Within HSEsol, a 2D sheet of Zr₃SSe₅ (P31m, No. 157) (layer count 1) is found to have an electron affinity of 5.08 eV.
Within LDA, the (101) ordered In₀.₅Ga₀.₅Te surface (I4/mcm, No. 140) (7.8-Å-thick slab) is found to have an electron affinity of 4.16 eV.
A film, in (010) orientation, of ordered Ga₀.₅Al₀.₅N (~8 Å thick, outermost Ga replaced by In) was studied in HSE06, where its electron affinity equals 1.84 eV.
the (001) ScAsSe surface (Pnma, No. 62) (13.6-Å-thick slab) was studied in TASK, where its electron affinity equals 4.13 eV.
the (11-20) HgAsP surface (R3m, No. 160) (7.0-Å-thick slab) was studied in PBEsol, where its electron affinity equals 4.66 eV.
Within HISS, the (10-10) ScAl₅N₆ surface (P31m, No. 157) (4.8-Å-thick slab) is found to have an electron affinity of 2.73 eV.
the (11-20) BeZn₃Se₄ surface (R3m, No. 160) (5.8-Å-thick slab) was studied in HISS, where its electron affinity equals 3.39 eV.
Within N12, the (11-20) Zn₂In₂O₅ surface (R3m, No. 160) (5.2-Å-thick slab) is found to have an electron affinity of 4.31 eV.
Within MS0, the (110) Ba₅Bi₂O₂ surface (C2/m, No. 12) (10.3-Å-thick slab) is found to have an electron affinity of 2.55 eV.
Within sX-LDA, the (11-20) In₂Al₂P₃As surface (P3m1, No. 156) (6.1-Å-thick slab) is found to have an electron affinity of 4.44 eV.
Within HSE06+D3, a 2D sheet of GaBNP (C2/m, No. 12) (3-layer stack) is found to have an electron affinity of 3.70 eV.
A film, in (100) orientation, of BaCdBiF (approximately 9 Å thick, indexed in the ordered unit cell, with P on the outermost Bi sites) was studied in PBEsol, where its electron affinity equals 2.06 eV.